Crystal; Case; Functional; Remark; Mean nearest-neighbor distance of Si [Å]; Displacement of Si from the lattice site [Å]; Mean nearest-neighbor distance of the replaced atom in the undoped host [Å]
bulk GaP (F-43m) in which 3.12% of the phosphorus sites are occupied by silicon (impurity density 7.7×10²⁰ cm⁻³); periodic array of neutral dopants, at the undoped r2SCAN lattice, site symmetry -43m; r2SCAN meta-GGA; not checked against measurements; 2.360; 0.00; 2.361